Calculated properties

WMo (C2/m), lattice parameters set to TaMo values | hybrid DFT (HSE06) | D(E) averaged from about 0.2 eV below to about 0.2 eV above E$_F$: 0.396 states/eV per atom
Pd$_2$InAl (Fm-3m) | TPSS | D(E) averaged from about 0.2 eV below to about 0.2 eV above E$_F$: 0.315 states/eV per atom | ΔE relative to P4/mmm: 65.40 meV/atom
MoAl$_3$Cu$_2$ (P4/mmm) | DFT-PBEsol (remark: doubtful) | D(E) averaged from about 0.2 eV below to about 0.2 eV above E$_F$: 0.569 states/eV per atom
Nb$_2$W (I4/mmm) | SCAN | D(E) averaged from about 0.2 eV below to about 0.2 eV above E$_F$: 0.953 states/eV per atom | ⟨v$_F$⟩: 5.275 10⁵ m/s
BaMgAu$_2$Zn$_2$ (P-3m1), lattice parameters set to BaMgAu$_2$Al$_2$ values | DFT-PBEsol | D(E) averaged from about 0.2 eV below to about 0.2 eV above E$_F$: 0.529 states/eV per atom | isotropically averaged Drude plasma energy: 5.259 eV | ħω_p,ab: 6.249 eV | bulk resistivity × MFP, directional mean: 13.63 10⁻¹⁶ Ω m² | bulk resistivity × MFP, basal plane: 10.03 10⁻¹⁶ Ω m²
Sc$_2$TiGaC (P4/mmm) | TASK | D(E) averaged from about 0.2 eV below to about 0.2 eV above E$_F$: 0.419 states/eV per atom
Mg$_3$GaO (Pm-3m) | hybrid DFT (HSE06) | D(E) averaged from about 0.2 eV below to about 0.2 eV above E$_F$: 0.242 states/eV per atom
Sb$_3$Se$_2$ (R-3m), lattice parameters set to Sb$_3$Te$_2$ values | MGGAC | D(E) averaged from about 0.2 eV below to about 0.2 eV above E$_F$: 0.771 states/eV per atom
HfTaTi$_2$N$_2$ (Pm) | DFT-PBEsol | D(E) averaged from about 0.2 eV below to about 0.2 eV above E$_F$: 0.453 states/eV per atom | Hill-averaged shear modulus G$_H$: 121.1 GPa | polycrystalline Young's modulus (Hill): 307.7 GPa | isotropically averaged Drude plasma energy: 3.256 eV | bulk resistivity × MFP, directional mean: 16.84 10⁻¹⁶ Ω m² | Poisson's ratio ν$_H$ in the Hill approximation: 0.271
TaRuAgNi (Pmmm) | DFT (LDA) | D(E) averaged from about 0.2 eV below to about 0.2 eV above E$_F$: 0.226 states/eV per atom | ⟨v$_F$⟩: 3.705 10⁵ m/s
Nb5Pt (Cmmm) | hybrid DFT (HSE06) | D(E) averaged from about 0.2 eV below to about 0.2 eV above E$_F$: 0.625 states/eV per atom | Hill-averaged shear modulus G$_H$: 70.16 GPa | polycrystalline Young's modulus (Hill): 189.2 GPa | Poisson's ratio ν$_H$ in the Hill approximation: 0.348 | longitudinal sound velocity v$_l$ (polycrystalline): 5.325 km/s | transverse wave speed c$_T$ in a polycrystalline solid: 2.571 km/s
BaPdAs (P-6m2) | r²SCAN+rVV10 | D(E) averaged from about 0.2 eV below to about 0.2 eV above E$_F$: 0.596 states/eV per atom | ⟨v$_F$⟩: 4.656 10⁵ m/s